DFT results

Compound	Space group	Theory	Result
LaTeF	P-6m2	r²SCAN	largest longitudinal e 0.28 C/m²; largest longitudinal d 4.0 pC/N; largest shear d 8.0 pC/N; size of hydrostatic d 0.0 pC/N; largest longitudinal g 27.6 mV m/N; largest thickness coupling k2 0.4 %
cubic MgMnCr4Se8	F-43m	r2SCAN and HSE06	largest longitudinal e 0.11 C/m²; largest longitudinal d 1.5 pC/N; largest shear d 2.6 pC/N; size of hydrostatic d 0.0 pC/N; largest longitudinal g 16.1 mV m/N; largest thickness coupling k2 0.1 %
tetragonal Sr4BiPO	I4mm	r2SCAN+rVV10 and r2SCAN	largest longitudinal e 0.49 C/m²; largest longitudinal d 7.4 pC/N; largest shear d 8.0 pC/N; size of hydrostatic d 3.2 pC/N; largest longitudinal g 59.4 mV m/N; largest thickness coupling k2 2.5 %
trigonal InCrVF6	P312	r2SCAN+U and HSE06	largest longitudinal e 0.10 C/m²; largest longitudinal d 3.1 pC/N; largest shear d 6.2 pC/N; size of hydrostatic d 0.0 pC/N; largest longitudinal g 46.2 mV m/N; largest thickness coupling k2 0.2 %
rhombohedral CdIn4P4Se	R3m	r2SCAN+rVV10 and r2SCAN	largest longitudinal e 0.11 C/m²; largest longitudinal d 1.3 pC/N; largest shear d 2.3 pC/N; size of hydrostatic d 0.1 pC/N; largest longitudinal g 12.3 mV m/N; largest thickness coupling k2 0.1 %
triclinic Ag2AlAsS4	P1	r²SCAN	largest longitudinal e 0.55 C/m²; largest longitudinal d 21.2 pC/N; largest shear d 32.5 pC/N; size of hydrostatic d 19.5 pC/N; largest longitudinal g 220 mV m/N; largest thickness coupling k2 10.4 %
monoclinic Fe2AsP3	Pm	r²SCAN	largest longitudinal e 0.14 C/m²; largest longitudinal d 0.5 pC/N; largest shear d 0.9 pC/N; size of hydrostatic d 0.5 pC/N; largest longitudinal g 1.6 mV m/N; largest thickness coupling k2 0.0 %
CsNa2Be6(BO3)5	C2	r²SCAN	largest longitudinal e 0.09 C/m²; size of hydrostatic d 0.3 pC/N; largest thickness coupling k2 0.1 %